| Formula | Space group | System | Functional | Remark | Result |
|---|---|---|---|---|---|
| zinc-blende GaP | F-43m | O on P's site next to O on P's site, charge -2, C1 symmetry | RPBE at r²SCAN's lattice | the cell may be too small | smallest bond length r(O–Ga) at the defect centre (64-site cell, one-point Brillouin-zone sampling) 1.885 Å; average O–Ga bond length over 3 neighbors, defect's O with the longer nearest-Ga distance, 64-site supercell, single k-point 1.994 Å |
| amorphous In-Ga-Zn oxide (In:Ga:Zn = 2:3:1) | - | O atom (bonded to 2 In and 1 Ga at 1.83 to 2.14 Å), defect-free, quenched sample 5 | HSE06 on r²SCAN geometries | such values missed their lab check; a learned potential made the glass | NQCC C_Q for ¹⁷O 4.36 MHz |
| gas-phase protolysis YCp3 + HCl → YCp2Cl + CpH | - | - | r²SCAN-D4//ωB97X-D3(BJ) | the same calculation in ωB97M-V missed its lab check on activation energies | enthalpy barrier at 298 K with respect to the free reactants on the singlet potential energy surface -30.1 kJ/mol |
| Ge–Ge bond-breaking reaction of N(CH<sub>3</sub>)<sub>4</sub>⁺/OH⁻ with Ge(GeH<sub>3</sub>)<sub>3</sub>-GeH<sub>3</sub>, a cluster model for germanium, in water | - | 3 additional explicit water molecules, 1 M preassociated etchant, direct pathway without adduct formation | ωB97M-V/SMD//B3LYP-D4 | this method missed its lab check; ωB97M-V's barriers for Ge and SiGe are far above those from measured etch rates | gas-phase electronic energy term in the Gibbs free energy barrier ΔG‡ at 25 °C 8.2 kJ/mol; contribution of implicit solvation to the free energy of activation at 25 °C 49.6 kJ/mol; zero-point energy contribution to the Gibbs free energy of activation at 25 °C -6.0 kJ/mol; thermal enthalpy component of the free energy barrier at 25 °C 0.2 kJ/mol; −TΔS contribution to ΔG‡ at 25 °C 58.0 kJ/mol |
| gas-phase reaction Ru(OH)<sub>2</sub>F<sub>3</sub> + H<sub>2</sub>O → Ru(OH)<sub>3</sub>F<sub>2</sub> + HF | - | - | r²SCAN-D4//ωB97X-D3(BJ) | the same calculation in ωB97M-V missed its lab check on activation energies | ΔH‡ (298 K, doublet path, vs. separated reactants) -13.5 kJ/mol |
| amorphous GaZnO_x (Ga/Zn = 1/5) | - | Zn atom (bonded to 4 O; 3.49 Å from the defect) at interstitial H (charge -1; as H on metal; nearest metals Zn at 1.6 Å, Zn at 1.8 Å, Zn at 3.1 Å, Zn at 3.2 Å and Ga at 3.3 Å) | r2SCAN | such values missed their lab check; a learned potential made the glass; usually not the lowest form at this charge | ⁶⁷Zn quadrupole coupling C_Q (eQV_zz/h) -19.1 MHz; EFG asymmetry parameter η 0.75 |
| Y<sub>2</sub>Si<sub>2</sub>O<sub>7</sub> glass | - | one H2O molecule, at one cell's bottleneck, in a ring of 4 Y, 3 Si and 7 O atoms, centred 1.3 Å from the nearest atom of the undisturbed glass, closest contact H to O 1.39 Å, at the transition state | r²SCAN+rVV10 | a learned potential made the glass; bonds of the glass change; for the intact gas, which may also react with the glass; one of the path's saddles is unconfirmed, so the barrier may be too low; a lower path may be missing; the top is approximate, as no saddle converged | guest harm. vib. freq. (7th highest, glass fixed) 460 cm^-1; guest harm. vib. freq. (8th highest, glass fixed) 220 cm^-1 |
| ScF<sub>3</sub> (100) facet at its site of sixfold coordination | - | reaction ScI2* + F* + SiI4(g) → ScI3* + SiFI3(g) at a top Sc atom (originally bonded to 6 F), 1.62 nm^2 surface supercell | RPBE//r²SCAN+rVV10 | not checked against measurements; a state may be metastable | energy change on ligand uptake 1.18 eV |
| isolated Co(ads) on biaxially strained Al(111) (ε = −3%, compressive) | - | - | transition-state theory on PBEsol with r²SCAN+rVV10's prefactor | not checked against measurements; the adatom is metastable, as it's lower once it enters or rearranges the surface; functionals disagree on its spin | surface-diffusion hop rate per path, lowest-barrier direction, 25 °C 1.3e+09 s⁻¹; surface-diffusion hop rate per path, lowest-barrier direction, 100 °C 6.4e+09 s⁻¹; surface-diffusion hop rate per path, lowest-barrier direction, 250 °C 4e+10 s⁻¹; surface-diffusion hop rate per path, lowest-barrier direction, 400 °C 1.1e+11 s⁻¹ |
| gaseous IrCp(CO)(NCMe) | - | name: (acetonitrile)(carbonyl)(cyclopentadienyl)iridium | ωB97M-V//ωB97X-D3(BJ) | not checked against measurements; the ion may have a lower form | adiabatic electron affinity (AEA) 0.49 eV |
| CdF2(111) | - | reaction Cd* + 2 F* + 2 Si(CH3)3(OCH3)(g) → Cd vacancy + Cd(OCH3)2(g) + 2 SiF(CH3)3(g) at a top Cd atom (originally bonded to 7 F), 1.50 nm² cell | RPBE//r²SCAN+rVV10 | r2SCAN+rVV10 missed its lab check on which materials etch | overall reaction energy, normalized per atom removed 2.07 eV |
| 4H-SiC | - | substitutional Mg impurity at the Si site paired with a substitutional Al impurity at the Si site, most favourable atomic arrangement for each defect charge | DD-r²SCAN | the pair may not be bound; not checked against measurements | V<sub>rel</sub> (q = -2, E<sub>F</sub> = VBM) 11.6 Å^3; ΔV<sub>rel</sub> (q = -2, E<sub>F</sub> = E<sub>C</sub>) 10.6 Å^3; dE_f/dε_∥ ((001) biaxial strain, tension positive, charge state -2, E<sub>F</sub> = E<sub>VBM</sub>) -264 meV/%; rate of change of the formation energy with uniaxial-stress tensile strain along [100], q = -2, Fermi energy at the valence band edge, lowest value over orientations -130 meV/%; max. dE_f/dε over orientations (uniaxial stress ∥ [100], tensile ε > 0, q = -2, E<sub>F</sub> = E<sub>VBM</sub>) -93 meV/% |